Calculated properties

GGA-PBEsol gives BaGaAlTe4 [P4/nbm] a bulk modulus of 25 GPa. PET-MAD-S 1.6 (machine-learned potential) predicts that Cd₆SSe₄Te [#156] has a bulk modulus of 47 GPa. PET-OMAD-S (machine-learned potential) gives AlMgBa [#139] a bulk modulus of 25 GPa. GGA-PBEsol predicts that Cd4GeS5 [I4/mmm] (remark: doubtful: differences from other cells or methods may come from unequal k-meshes, smearings or other settings) has a bulk modulus of 82 GPa. r²SCAN predicts that LaAgOS [Cmme] has a bulk modulus of 78 GPa. HSE gives Bi₂ZrSrO₈ [#12] a bulk modulus of 148 GPa. PET-OMAD-S (machine-learned potential) predicts that Al₂RuTi [#187] has a bulk modulus of 131 GPa. GGA-PBEsol gives Mg₂Ca₆C [#225] a bulk modulus of 25 GPa.